Computed values

* 3C-SiC [F-43m], Ir on C's site, charge +1, no free-carrier scattering, 1e20 defects/cm³: HSE06 (partly with r²SCAN force constants) + T-matrix and Boltzmann transport (remark: the same calculation in r2SCAN missed its lab check on dopants that give free carriers; from a small supercell, whose images affect the defect strongly) κ_L (300 K, defect mass perturbation only) 169 W/m·K